Computed values

formula & symmetry & theory & remark & formation energy per atom [eV per atom] & experiment \\
\hline
Nb$_{2}$SnGeO$_{8}$ & Cmm2, orthorhombic & DFT (PBEsol) & - & -2.17 & - \\
AlTaSe4 & P-6m2 & PBE+D3(BJ) & - & -0.58 & - \\
TaZrTi2Si4 & Pm & DFT (PBEsol) & - & -0.79 & - \\
Hg4SbB3O10 & Cm & PBE+D4 & doubtful: it includes the strain energy of another functional's geometry & -1.28 & - \\
CaC2-type barium carbide & - & DFT (PBEsol) & - & 0.16 & formation enthalpy -17.7 kcal/mol (298 K) \\
LiAgPtSn & F-43m & DFT-LDA & - & -0.46 & - \\
InSc3O6 & Cm & DFT (PBEsol) & doubtful: it includes the strain energy of another functional's geometry & -3.05 & - \\
In$_{4}$Al$_{2}$As$_{3}$Sb$_{3}$ & C2, monoclinic & r2SCAN meta-GGA & - & -0.34 & - \\
PdPt$_{3}$Si$_{4}$ & Pm, monoclinic & PET-OMat-S (machine-learned potential) & - & -0.64 & - \\
In2ScLaO6 & P-6m2 & DFT (PBE) & doubtful: it includes the strain energy of another functional's geometry & -2.22 & - \\
ZrZn$_{2}$Ga & P4/mmm, tetragonal & DFT (PBEsol) & - & -0.46 & - \\
Ta$_{5}$Ti$_{2}$C$_{6}$Si & R3m, rhombohedral & SevenNet-l3i5 (machine-learned potential) & - & -0.70 & - \\